First-principles data

formula	case	functional	remark	result
self-trapped holes (a peroxide at charge +2) in amorphous InGaZnO4 (cooled at 3 K/ps)	on atoms within a few Å of an O site at the top of the valence band, originally bonded to Ga at 1.86 Å, Zn at 1.88 Å, In at 2.10 Å, Zn at 2.15 Å, Fermi level at the conduction band minimum, against the perfect film	HSE06	a learned potential made the glass; not checked against measurements, and a related check on crystals missed; one site in one model	ΔEf (charge +2) 3.07 eV
AlH[MeC(NMe)2] on Al3Sc(111) with Al/Sc termination	Me-amd: N,N'-dimethylacetamidinate	optB88-vdW//rev-vdW-DF2	the same calculation in rev-vdW-DF2 missed its lab check	energy of formation from Al(s), CH4(g), NH3(g) and H2(g) 2.10 eV
CH2N on the (0001) surface of cobalt	-	r2SCAN+rVV10//rev-vdW-DF2	the same calculation in rev-vdW-DF2 missed its lab check	E_form (ref. CH4(g), NH3(g), H2(g)) 1.24 eV
SiH3SiH2(ads) on Si-terminated t-MoSi2(112) (Mo precoverage = 19.4 nm⁻²)	lateral cell area: 1.24 nm²	rev-vdW-DF2	this method missed its lab check on clean surfaces; a pose with a barely broken bond is lower; an adsorbed state may be short-lived	formation energy referenced to gas-phase SiH4 and H2 -3.41 eV; ΔE_ads relative to the clean surface (positive = weaker adsorption) -2.50 eV
fluorine interstitial (F_i) in a-In-Ga-Zn-O with In:Ga:Zn = 3:1:1	at a site where it rests at charge -1 as a fluoride ion, with F bonded to Zn at 2.13 Å, In at 2.21 Å, Ga at 2.24 Å, Fermi level at the conduction band minimum, against ½F2	r2SCAN	a learned potential made the glass; not checked against measurements; one site in one model	ΔEf (charge -1) -2.91 eV
self-trapped holes (a peroxide at charge +2) in amorphous In-Ga-Zn oxide (In:Ga:Zn = 2:3:1)	on atoms within a few Å of an O site at the top of the valence band, originally bonded to Ga at 1.86 Å, Zn at 1.88 Å, In at 2.06 Å, Fermi level at the conduction band minimum, against the perfect film	HSE06 (relaxed in HSE06)	a learned potential made the glass; not checked against measurements, and a related check on crystals missed; one site in one model; a lower form of another sort isn't counted	ΔEf (charge +1) 2.13 eV
AlH3Br on the (110) surface of molybdenum	-	r2SCAN+rVV10//rev-vdW-DF2	the same calculation in rev-vdW-DF2 missed its lab check; a bond is so stretched that an adsorbate may be little more than its pieces; some starts fell apart, so it may be short-lived	formation energy relative to Al(s), HBr(g) and H2(g) -4.26 eV
Ti(N(CH3)2)Cp adsorbed on N/Ti-terminated TiN(100)	-	r2SCAN+rVV10//rev-vdW-DF2	the same calculation in rev-vdW-DF2 missed its lab check	energy of formation from Ti(s), CH4(g), NH3(g) and H2(g) 5.50 eV
monatomic hydrogen adsorbed on the (100) facet of CoSi terminated by both Co and Si after uptake of 8.5 chlorine adatoms per square nanometer	lateral cell area: 1.17 nm²	RPBE//rev-vdW-DF2	the same calculation in rev-vdW-DF2 missed its lab check on clean surfaces; the surface itself rearranges	ΔE_form, H2(g) reference 0.04 eV; ΔE_ads relative to the clean surface (positive = weaker adsorption) 0.16 eV
N2_i molecule in a-In-Ga-Zn-O at an In:Ga:Zn atomic ratio of 1:1:4	next to a void, where at charge 0 it settles as molecular N2, one N forming a 2.44 Å bond to Zn and the other lacking metal bonds, Fermi level at the bottom of the conduction band, N2 gas as the reference state	HSE06	a learned potential made the glass; not checked against measurements; without dispersion; one site in one model	ΔEf (charge 0) 1.20 eV
cyclo[C(CH2CH3)CH2CH2CH2CH2]* on Al/Ni-terminated NiAl(110)	-	RPBE//rev-vdW-DF2	the same calculation in rev-vdW-DF2 missed its lab check	formation energy referenced to gas-phase CH4 and H2 7.42 eV
hydrogen interstitial (H_i) in a-In-Ga-Zn-O with In:Ga:Zn = 2:1:3	mean over 5 sites with 3 Zn around the hydroxyl's O, Fermi level at the conduction band minimum, against ½H2	HSE06	a learned potential made the glass; not checked against measurements	ΔEf (charge +1) -0.91 eV
Mo(NH2)(HF)F adsorbed on the Mo/N-terminated (001) surface of β-Mo2N	-	optB88-vdW//rev-vdW-DF2	the same calculation in rev-vdW-DF2 missed its lab check	energy of formation from Mo(s), HF(g), NH3(g) and H2(g) -2.41 eV
CH3NCH on the (111) surface of iridium	-	RPBE//rev-vdW-DF2	the same calculation in rev-vdW-DF2 missed its lab check	E_form (ref. CH4(g), NH3(g), H2(g)) 2.47 eV
substitutional N on the O site in amorphous In-Zn-O (In:Zn = 1:1)	O position with first-shell Zn at 1.86, 1.88 Å and In at 2.07 Å in the undefected host, EF at the CB minimum, (1/2)N2 and (1/2)O2 as energy references	r2SCAN	a learned potential made the glass; not checked against measurements, and a related check on crystals missed; one site in one model	ΔEf (charge +1) 4.99 eV; ΔEf (charge -1) 4.34 eV
fluorine incorporated in place of oxygen in an amorphous oxide of In, Ga and Zn in the atomic ratio 3:1:2	site-averaged, Fermi level at the conduction band minimum (n-type limit), ½F2 and ½O2 references	r2SCAN	a learned potential made the glass; not checked against measurements; some sites trap no further electrons	ΔEf (charge +1) -1.20 eV
RhCl adsorbed on Rh(111) already carrying 6.0 O adatoms per square nanometre	lateral cell area: 1.01 nm²	RPBE//rev-vdW-DF2	the same calculation in rev-vdW-DF2 missed its lab check on clean surfaces	formation energy relative to Rh(s), HCl(g) and H2(g) 0.71 eV; ΔE_ads relative to the clean surface (positive = weaker adsorption) 0.17 eV
amorphous In-Zn-O (In:Zn = 5:1) containing one interstitial O2 molecule	at a site beside a void where it rests at charge 0 as a triplet O2 molecule, with O bonded to In at 2.64 Å, and O bonded to In at 2.47 Å, Fermi level at the conduction band minimum, against O2 gas	DD-PBE0	a learned potential made the glass; not checked against measurements, and a related check on crystals missed; without dispersion; one site in one model	ΔEf (charge 0) 0.95 eV; ΔEf (charge -1) 0.10 eV
OH on the (111) surface of copper	-	rev-vdW-DF2	this method missed its lab check	formation energy referenced to gas-phase H2O and H2 -0.09 eV
SiHCH3* on Si-terminated NbSi2(10-12)	-	rev-vdW-DF2	this method missed its lab check	E_form (ref. CH4(g), SiH4(g), H2(g)) -0.75 eV
a-Ga-Zn-O (Ga:Zn = 1:5) containing an O_i defect	peroxide dumbbell when relaxed at charge 0, O–Zn bonds of 1.93/2.08 Å at one end and 1.94/1.98 Å at the other, εF at CBM, vs. ½O2	HSE06 (relaxed in HSE06)	a learned potential made the glass; not checked against measurements, and a related check on crystals missed; one site in one model; includes a lasting rearrangement of the glass	ΔEf (charge -2) -1.56 eV
atomic Si adsorbed on Si/Ti-terminated C54-TiSi2(131) (axes a < b < c)	-	r2SCAN+rVV10//rev-vdW-DF2	the same calculation in rev-vdW-DF2 missed its lab check	formation energy referenced to gas-phase SiH4 and H2 -0.80 eV
SiHI* on Si-terminated Mo5Si3(110)	-	rev-vdW-DF2	this method missed its lab check	E_form (ref. SiH4(g), HI(g), H2(g)) -1.87 eV
SiH2Cl adsorbed on Ni/Si-terminated NiSi(111) precovered with 2.6 Si per nm²	1.16 nm² cell	RPBE//rev-vdW-DF2	the same calculation in rev-vdW-DF2 missed its lab check on clean surfaces	E_form (ref. SiH4(g), HCl(g), H2(g)) -0.94 eV; ΔE_ads relative to the clean surface (positive = weaker adsorption) 0.25 eV